Computed values

BaIr2Sn2 (I4/mmm, #139) was studied in r2SCAN, where its magnetization M equals 0.00 Bohr magnetons per atom. Within optB86b-vdW, ZrTe2Se (P21/m, #11) is found to have a density of 6.43 g/cm3, a ΔE vs. competing phases of 43 meV/atom and a density of states at the Fermi level of 0.26 per eV per atom. Within r2SCAN, L12 YAl3 is found to have a computed energy band gap of 0.00 eV. KScCl2F2 (P4/mmm, #123) was studied in r2SCAN, harmonic, where its lowest zone-centre optical mode frequency calculated with r2SCAN (negative if imaginary) equals 68 cm-1, its r2SCAN frequency of the highest-lying Γ phonon before the LO-TO correction equals 467 cm-1, its softest cell-doubling zone-boundary phonon in r2SCAN (imaginary frequencies given as negative) equals -38 cm-1, its softest unstable phonon frequency calculated with the r2SCAN functional (negative, or 0 if there is none) equals -38 cm-1 and its maximum phonon frequency (r2SCAN) equals 609 cm-1. Ba3Dy4O9 (R32, #155) was studied in r2SCAN, where its density equals 7.35 g/cm3 and its ΔE vs. competing phases equals 21 meV/atom. Within r2SCAN, Ca2YAcNi8 (R3m, #160) is found to have a computed energy band gap of 0.00 eV. Within r2SCAN, CaY2Cu3Si3 (P3m1, #156) is found to have a magnetization M of 0.00 Bohr magnetons per atom. rocksalt NpSb was studied in r2SCAN, where its formation energy from the elements equals -0.98 eV per atom. Rh2Ge (Pnma) was studied in r2SCAN, where its density equals 11.08 g/cm3, its ΔE vs. competing phases equals -38 meV/atom, its cohesive energy (E_coh) equals 5.39 eV per atom and its density of states at the Fermi level equals 0.79 per eV per atom. Measurements on Rh2Ge (Pnma) find a density of 11.2 g/cm³ (theoretical). Within r2SCAN+rVV10, Na4Pd9Pb3 (Pm-3m, #221) is found to have a density of 10.06 g/cm3, a cohesive energy (E_coh) of 3.56 eV per atom and a density of states at the Fermi level of 0.377 per eV per atom. Pb in the Ir matrix at −0.3 GPa and a temperature of 745 °C was studied in VASP (PBE) (remark: positive pressure is hydrostatic tension), where its binding energy of the vacancy–solute complex equals 0.645 eV, its relaxation volume of the solute equals 7.63 Å³, its ν_0 equals 1.92 THz and its solute diffusion coefficient as log₁₀ D (D in cm²/s) equals -17.27. Ca3Ni5In (Imma) was studied in r2SCAN, where its volume equals 16.6 Å³/atom. Within r2SCAN, LiZnAlF6 (P312) is found to have a volume of 10.7 Å³/atom. Cs2KAlBr6:Cr³⁺ was studied in our DFT code and PySCF (periodic CASCI), where its E(²E_g) equals 1.655 eV, its E_Stokes(⁴T_2) equals 0.282 eV and its luminescence energy equals 1.004 eV. Within r2SCAN, CoAuO2 (P63/mmc, #194) is found to have a magnetization M of 0.00 Bohr magnetons per atom. Within r2SCAN, t-ZrO2 is found to have a density of 6.04 g/cm3, a ΔE vs. competing phases of 27 meV/atom and a cohesive energy (E_coh) of 7.51 eV per atom. Experiment gives ZrO2 (P42/nmc) a density of 6.0939 g/cm³ (tetragonal). Experiment gives ZrO2 (P21/c) a cohesive energy of 7.59 eV per atom (atomization enthalpy at 298 K, from measured heats, thermochemical cycle). CaSiSe3 (C2/c, #15) was studied in HSE06, where its computed direct band gap equals 2.55 eV. Within r2SCAN, InGaTeO6 (P312, #149) is found to have a computed direct band gap of 2.42 eV. Within r2SCAN+rVV10, K2BaO2(100) (P-4m2, #115) (another cut) (remark: may be polar) is found to have an E_surf of 0.43 J/m2. Within PBE, CsRhGe(001) (P4/nmm, #129) is found to have an electron work function of 1.64 eV. Within HSE06 with PBE spin-orbit shift and PBE potential alignment, the cation-first junction between Al2In2PAs3 and underlying AlGaAsSb held at +1.2% strain (remark: positive if it keeps its carrier in the second material) is found to have a conduction-band offset ΔE_c of 0.162 eV. HfVP (I4/mmm, #139) was studied in r2SCAN, where its magnetization M equals 0.00 Bohr magnetons per atom. PdCuH (P4/mmm, #123) was studied in r2SCAN+rVV10, where its density equals 9.82 g/cm3, its cohesive energy (E_coh) equals 3.71 eV per atom and its density of states at the Fermi level equals 0.16 per eV per atom. Ca3Cu2Si2 (Immm, #71) was studied in r2SCAN, where its density equals 3.22 g/cm3, its ΔE vs. competing phases equals 37 meV/atom, its cohesive energy (E_coh) equals 3.74 eV per atom and its density of states at the Fermi level equals 0.48 per eV per atom.